[DFT-HSE06] Cu4SiP8 (I41/a), P vacancy, site 16f at 0.15 0.48 0.1: (-1/-2) charge transition level above the VBM = 1.35 eV, (-1/-2) charge transition level below the CBM = 0.57 eV, (-2/-3) charge transition level above the VBM = 1.60 eV, (-2/-3) charge transition level below the CBM = 0.32 eV
[r2SCAN with HSE06 band edges] Hf2N2S (Immm), Nb on Hf's site (remark: further charges may be stable): (+1/0) charge transition level above the VBM = 2.21 eV, (+1/0) charge transition level below the CBM = 0.99 eV, (0/-1) charge transition level above the VBM = 2.49 eV, (0/-1) charge transition level below the CBM = 0.72 eV, (-1/-3) charge transition level above the VBM = 3.04 eV, (-1/-3) charge transition level below the CBM = 0.16 eV
[DFT-HSE06] AsP5 (Cm), Se on the P site (SeP), 2a site at (0.26, 0, 0.14): (+1/0) charge transition level above the VBM = 0.25 eV, (+1/0) charge transition level below the CBM = 0.52 eV, (0/-1) charge transition level above the VBM = 0.47 eV, (0/-1) charge transition level below the CBM = 0.30 eV
[r2SCAN with HSE06 band edges] BiNbO4 (P-1), interstitial Nb (remark: further charges may be stable): (+5/+4) charge transition level above the VBM = 2.60 eV, (+5/+4) charge transition level below the CBM = 1.25 eV, (+4/+3) charge transition level above the VBM = 2.79 eV, (+4/+3) charge transition level below the CBM = 1.05 eV, (+3/+1) charge transition level above the VBM = 2.98 eV, (+3/+1) charge transition level below the CBM = 0.87 eV
[DFT-HSE06] zinc blende GaAs, O in an interstitial position (O_i) (remark: further charges may be stable): (0/-2) charge transition level above the VBM = 1.23 eV, (0/-2) charge transition level below the CBM = 0.12 eV
[DFT-HSE06] CdIn4As4S (R3m), Li on Cd's site: (0/-1) charge transition level above the VBM = 0.04 eV, (0/-1) charge transition level below the CBM = 0.44 eV
[DFT-HSE06] Na8GeAs4 (Fd-3m), Ge antisite on the As site (GeAs): (+1/0) charge transition level above the VBM = 0.32 eV, (+1/0) charge transition level below the CBM = 0.39 eV
[DD-RSH-CAM] SrAs2O6 (P-31m), Mo on As's site: (0/-1) charge transition level above the VBM = 5.53 eV, (0/-1) charge transition level below the CBM = 2.07 eV
[DD-RSH-CAM] KC3O4N3 (C2/m), Cl on the O site (ClO), Wyckoff 8j, x = 0.19, y = 0.25, z = 0.69: (+1/0) charge transition level above the VBM = 0.87 eV, (+1/0) charge transition level below the CBM = 1.76 eV, (0/-1) charge transition level above the VBM = 2.60 eV, (0/-1) charge transition level below the CBM = 0.03 eV
[DD-RSH-CAM] SrGa2As2 (P2/m), H in an interstitial position (H_i): (+1/-1) charge transition level above the VBM = 0.26 eV, (+1/-1) charge transition level below the CBM = 0.62 eV
[DD-RSH-CAM] ordered CuAlTe0.5S1.5 (C2), N on the S site (NS), Wyckoff site 2b, x = 0, y = 0.77, z = 0.5: (0/-1) charge transition level above the VBM = 1.04 eV, (0/-1) charge transition level below the CBM = 1.89 eV
[r2SCAN with HSE06 band edges] Ba3(VO)2(PO4)4 (P-1), La on the Ba site (La_Ba), atomic position 2i: 0.42, 0.79, 0.41 (remark: further charges may be stable): (+1/0) charge transition level above the VBM = 2.19 eV, (+1/0) charge transition level below the CBM = 1.03 eV
[DD-RSH-CAM] rhombohedral GeTe, Sn on the Te site (SnTe): (0/-1) charge transition level above the VBM = 0.00 eV, (0/-1) charge transition level below the CBM = 0.56 eV, (-1/-2) charge transition level above the VBM = 0.00 eV, (-1/-2) charge transition level below the CBM = 0.56 eV
[DFT-HSE06] ordered BeSn0.5Ge0.5As2 (I-4), H in an interstitial position (H_i): (+1/-1) charge transition level above the VBM = 0.86 eV, (+1/-1) charge transition level below the CBM = 0.44 eV
[r2SCAN+rVV10 with HSE06 band edges] Sc2TeSe2 (Immm), Mn on Sc's site: (0/-1) charge transition level above the VBM = 0.23 eV, (0/-1) charge transition level below the CBM = 1.11 eV
[DFT-HSE06] Cu2MgSnSe4 (I-4), Sn antisite on the Mg site (SnMg) (remark: further charges may be stable): (+2/+1) charge transition level above the VBM = 0.51 eV, (+2/+1) charge transition level below the CBM = 0.46 eV, (+1/0) charge transition level above the VBM = 0.75 eV, (+1/0) charge transition level below the CBM = 0.22 eV
[r2SCAN with HSE06 band edges] parascandolaite (KMgF3), vanadium on the Mg site: (+3/+2) charge transition level above the VBM = 0.47 eV, (+3/+2) charge transition level below the CBM = 9.14 eV, (+2/+1) charge transition level above the VBM = 2.64 eV, (+2/+1) charge transition level below the CBM = 6.97 eV, (+1/0) charge transition level above the VBM = 5.41 eV, (+1/0) charge transition level below the CBM = 4.20 eV
[DFT-HSE06] CuGa3As2Se2 (P-4m2), missing As atom (VAs) (remark: further charges may be stable): (+1/-1) charge transition level above the VBM = 0.45 eV, (+1/-1) charge transition level below the CBM = 0.52 eV
[r2SCAN with HSE06 band edges] orthorhombic ZnSiN2 (Pna21), interstitial N: (-1/-3) charge transition level above the VBM = 4.82 eV, (-1/-3) charge transition level below the CBM = 0.04 eV
[DD-RSH-CAM] ordered LiTa0.25Nb0.75O3 (R3), Cr on the Li site (CrLi), 3a site at (0, 0, 0.5) (remark: further charges may be stable): (+4/+2) charge transition level above the VBM = 1.45 eV, (+4/+2) charge transition level below the CBM = 4.90 eV, (+2/+1) charge transition level below the CBM = 1.08 eV
[DD-RSH-CAM] Ge5Si11 (Cm), N on Ge's site, site 2a at 0.53 0 0.61: (0/-1) charge transition level above the VBM = 0.63 eV, (0/-1) charge transition level below the CBM = 0.35 eV
[DFT-HSE06] Na4HgP2 (R-3m), P vacancy: (+1/0) charge transition level above the VBM = 1.27 eV, (+1/0) charge transition level below the CBM = 0.31 eV
[DFT-HSE06] rhombohedral LaAlO3 (R-3c), Mg on the Al site (MgAl): (+2/+1) charge transition level above the VBM = 0.13 eV, (+2/+1) charge transition level below the CBM = 5.34 eV, (+1/0) charge transition level above the VBM = 0.21 eV, (+1/0) charge transition level below the CBM = 5.25 eV, (0/-1) charge transition level above the VBM = 0.30 eV, (0/-1) charge transition level below the CBM = 5.17 eV
[r2SCAN with HSE06 band edges] Aurivillius-phase SrBi2Ta2O9 (Cmc21), W on the Ta site (WTa) (remark: further charges may be stable): (+1/0) charge transition level above the VBM = 3.06 eV, (+1/0) charge transition level below the CBM = 0.69 eV
[DFT-HSE06] antiperovskite Ca3SnO (Pm-3m), native Sn interstitial (Sn_i): (0/-1) charge transition level above the VBM = 0.07 eV, (0/-1) charge transition level below the CBM = 0.30 eV, (-1/-2) charge transition level above the VBM = 0.26 eV, (-1/-2) charge transition level below the CBM = 0.10 eV
[r2SCAN with HSE06 band edges] K3ErSi3O8(OH)2 (Pnma), H vacancy (remark: 4f levels left out): (+1/0) charge transition level above the VBM = 1.38 eV, (+1/0) charge transition level below the CBM = 5.15 eV
[r2SCAN with HSE06 band edges] BaW2TeO9 (P21), Te antisite on the Ba site (TeBa) (remark: further charges may be stable): (+2/0) charge transition level above the VBM = 2.92 eV, (+2/0) charge transition level below the CBM = 1.69 eV
[r2SCAN with HSE06 band edges] Si2(CN2)N2 (Aea2), Co on the C site (CoC): (0/-1) charge transition level above the VBM = 3.11 eV, (0/-1) charge transition level below the CBM = 2.66 eV, (-1/-2) charge transition level above the VBM = 3.77 eV, (-1/-2) charge transition level below the CBM = 2.00 eV, (-2/-3) charge transition level above the VBM = 4.90 eV, (-2/-3) charge transition level below the CBM = 0.87 eV
[r2SCAN with HSE06 band edges] alpha-AgGaO2 (R-3m), C on the O site (CO) (remark: further charges may be stable): (+4/+3) charge transition level above the VBM = 0.43 eV, (+3/+2) charge transition level above the VBM = 0.72 eV, (+3/+2) charge transition level below the CBM = 1.30 eV, (+2/+1) charge transition level above the VBM = 0.78 eV, (+2/+1) charge transition level below the CBM = 1.24 eV
[DFT-HSE06] Sb2SeS2 (Pnma), missing Se atom (VSe) (remark: further charges may be stable; By its imaginary polar vibration the perfect crystal would distort at 0 K, and these numbers are for the undistorted form): (+2/0) charge transition level above the VBM = 0.32 eV, (+2/0) charge transition level below the CBM = 0.41 eV
[r2SCAN with HSE06 band edges] Hf3N4 (C2/m), Ta on the Hf site (TaHf), atomic position 4i: 0.23, 0, 0.73 (remark: further charges may be stable): (+1/0) charge transition level above the VBM = 1.88 eV
[r2SCAN with HSE06 band edges] KNb3O8 (Cmcm), Cl on the O site (ClO), 8f (0, 0.43, 0.56) (remark: further charges may be stable): (+1/0) charge transition level above the VBM = 3.62 eV, (+1/0) charge transition level below the CBM = 0.51 eV